| compound | symmetry | theory | remark | result |
|---|---|---|---|---|
| ThFeAsN | P4/nmm | r²SCAN | - | maximum local magnetic moment 2.89 μB; saturation magnetisation μ_0M_s 0.00 T; energy change from FM to the most stable non-FM ordering -326 meV per magnetic atom |
| AgPb2CdO6 | Cmmm, #65 | r²SCAN | - | maximum local magnetic moment 0.25 μB; saturation magnetisation μ_0M_s 0.00 T; abs(P(E_F)) 0.0 %; energy change from FM to the most stable non-FM ordering -13 meV per magnetic atom |
| TaSi2P2 | R3m, #160 | r²SCAN | the magnetic order is undecided | maximum local magnetic moment 0.39 μB; saturation magnetisation μ_0M_s 0.00 T; abs(P(E_F)) 0.0 %; energy change from FM to the most stable non-FM ordering -2.2 meV per magnetic atom |
| BaCuGa | P-6m2 | r²SCAN | - | maximum local magnetic moment 0.10 μB; saturation magnetisation μ_0M_s 0.09 T; abs(P(E_F)) 3 % |
| CoCr2N3 | P3m1, #156 | r²SCAN | - | maximum local magnetic moment 2.08 μB; saturation magnetisation μ_0M_s 0.00 T; abs(P(E_F)) 0.0 %; energy change from FM to the most stable non-FM ordering -149 meV per magnetic atom |
| YZr2H3 | P4/nmm | r²SCAN | the magnetic order is undecided | maximum local magnetic moment 0.30 μB; saturation magnetisation μ_0M_s 0.00 T; abs(P(E_F)) 0.0 %; energy change from FM to the most stable non-FM ordering -1 meV per magnetic atom |
| AgMgO2 | P63/mmc, #194 | r²SCAN | the magnetic order is undecided | maximum local magnetic moment 0.16 μB; saturation magnetisation μ_0M_s 0.10 T; abs(P(E_F)) 40 %; energy change from FM to the most stable non-FM ordering 1.8 meV per magnetic atom |
| LiNi2MnO4 | I4/mmm, #139 | r2SCAN+U | - | maximum local magnetic moment 3.48 μB; saturation magnetisation μ_0M_s 0.00 T; abs(P(E_F)) 0.0 %; energy change from FM to the most stable non-FM ordering -35 meV per magnetic atom |
| ZrTiSb | I4/mmm, #139 | r2SCAN+rVV10 | the magnetic order is undecided | maximum local magnetic moment 0.12 μB; saturation magnetisation μ_0M_s 0.03 T; abs(P(E_F)) 13 %; energy change from FM to the most stable non-FM ordering 1 meV per magnetic atom |
| CdCrSe2 | I212121, #24 | r²SCAN | - | maximum local magnetic moment 3.51 μB; saturation magnetisation μ_0M_s 0.47 T; energy change from FM to the most stable non-FM ordering 29 meV per magnetic atom |
| MnSbSe2I | C2/m, #12 | r2SCAN+rVV10 | - | maximum local magnetic moment 4.43 μB; saturation magnetisation μ_0M_s 0.00 T; energy change from FM to the most stable non-FM ordering -23 meV per magnetic atom |
| TiCuBe2 | Fm-3m, #225 | r2SCAN+rVV10 | the magnetic order is undecided | maximum local magnetic moment 0.25 μB; saturation magnetisation μ_0M_s 0.00 T; abs(P(E_F)) 0.0 %; energy change from FM to the most stable non-FM ordering -2 meV per magnetic atom |
| FeCoAl2 | P4/mmm, #123 | r²SCAN | - | maximum local magnetic moment 2.09 μB; saturation magnetisation μ_0M_s 0.00 T; abs(P(E_F)) 0.0 %; energy change from FM to the most stable non-FM ordering -15 meV per magnetic atom |
| La4URu2 | C2/c, #15 | r²SCAN | - | maximum local magnetic moment 0.98 μB; saturation magnetisation μ_0M_s 0.00 T; abs(P(E_F)) 0.0 %; energy change from FM to the most stable non-FM ordering -4.9 meV per magnetic atom |
| Li7CaGe2 | R-3m | r²SCAN | - | maximum local magnetic moment 0.14 μB; saturation magnetisation μ_0M_s 0.08 T; abs(P(E_F)) 33 %; energy change from FM to the most stable non-FM ordering 38 meV per magnetic atom |
| KCuMnSe2 | I-4m2, #119 | r2SCAN+rVV10 | - | maximum local magnetic moment 4.06 μB; saturation magnetisation μ_0M_s 0.00 T; energy change from FM to the most stable non-FM ordering -138 meV per magnetic atom |
| Ca2CoMnO6 | R-3, #148 | r2SCAN+U | - | maximum local magnetic moment 2.62 μB; saturation magnetisation μ_0M_s 0.45 T; energy change from FM to the most stable non-FM ordering 2 meV per magnetic atom |
| ScNi4Au | F-43m, #216 | r²SCAN | the magnetic order is undecided | maximum local magnetic moment 0.38 μB; saturation magnetisation μ_0M_s 0.19 T; abs(P(E_F)) 61 %; energy change from FM to the most stable non-FM ordering 1 meV per magnetic atom |
| VCrSi4 | Cmmm, #65 | r²SCAN | the magnetic order is undecided | maximum local magnetic moment 0.41 μB; saturation magnetisation μ_0M_s 0.09 T; abs(P(E_F)) 8 %; energy change from FM to the most stable non-FM ordering 1 meV per magnetic atom |
| ZrTiGe | P4/nmm, #129 | r²SCAN | - | maximum local magnetic moment 0.71 μB; saturation magnetisation μ_0M_s 0.00 T; abs(P(E_F)) 0.0 %; energy change from FM to the most stable non-FM ordering -5.8 meV per magnetic atom |
| BaTbMn2O5 | P4/mmm, #123 | r²SCAN | 4f moments left out | maximum local magnetic moment 3.54 μB; saturation magnetisation μ_0M_s 0.00 T; abs(P(E_F)) 0.0 %; energy change from FM to the most stable non-FM ordering -135 meV per magnetic atom |
| VCoB | Pnma, #62 | r²SCAN | the magnetic order is undecided | maximum local magnetic moment 0.30 μB; saturation magnetisation μ_0M_s 0.19 T; abs(P(E_F)) 1 %; energy change from FM to the most stable non-FM ordering 2 meV per magnetic atom |
| HgPtO | R3m | optB86b-vdW | - | maximum local magnetic moment 0.40 μB; saturation magnetisation μ_0M_s 0.00 T; abs(P(E_F)) 0.0 %; energy change from FM to the most stable non-FM ordering -13 meV per magnetic atom |
| hexagonal MnNiGa | P63/mmc, #194 | r²SCAN | - | maximum local magnetic moment 3.76 μB; saturation magnetisation μ_0M_s 1.19 T; abs(P(E_F)) 3 %; energy change from FM to the most stable non-FM ordering 77 meV per magnetic atom |
| La4Bi3 | I-43d | r2SCAN+rVV10 | - | maximum local magnetic moment 0.28 μB; saturation magnetisation μ_0M_s 0.13 T; abs(P(E_F)) 13 %; energy change from FM to the most stable non-FM ordering 11 meV per magnetic atom |
| Cs2ZnNi3S4 | C222, #21 | GGA-PBEsol | the magnetic order is undecided | maximum local magnetic moment 0.72 μB; saturation magnetisation μ_0M_s 0.00 T; abs(P(E_F)) 0.0 %; energy change from FM to the most stable non-FM ordering -3 meV per magnetic atom |
| CoRuZnB2 | Amm2 | r2SCAN+rVV10 | - | maximum local magnetic moment 0.97 μB; saturation magnetisation μ_0M_s 0.00 T; abs(P(E_F)) 0.0 %; energy change from FM to the most stable non-FM ordering -4 meV per magnetic atom |
| PaGeS | P4/nmm, #129 | r²SCAN | the magnetic order is undecided | maximum local magnetic moment 0.47 μB; saturation magnetisation μ_0M_s 0.00 T; abs(P(E_F)) 0.0 %; energy change from FM to the most stable non-FM ordering -3 meV per magnetic atom |
| TiNiBe2 | P4/mmm, #123 | r²SCAN | - | maximum local magnetic moment 0.65 μB; saturation magnetisation μ_0M_s 0.26 T; abs(P(E_F)) 4 %; energy change from FM to the most stable non-FM ordering 5.7 meV per magnetic atom |
| BaCo2P2 | I4/mmm, #139 | r²SCAN | the magnetic order is undecided | maximum local magnetic moment 0.55 μB; saturation magnetisation μ_0M_s 0.13 T; abs(P(E_F)) 41 %; energy change from FM to the most stable non-FM ordering 0.0 meV per magnetic atom |
| Ti3Fe3BP2 | P-62m, #189 | r²SCAN | - | maximum local magnetic moment 1.88 μB; saturation magnetisation μ_0M_s 0.15 T; abs(P(E_F)) 20 %; energy change from FM to the most stable non-FM ordering -92 meV per magnetic atom |
| BaRhPd | Imma | r²SCAN | the magnetic order is undecided | maximum local magnetic moment 0.35 μB; saturation magnetisation μ_0M_s 0.07 T; abs(P(E_F)) 10 %; energy change from FM to the most stable non-FM ordering 3 meV per magnetic atom |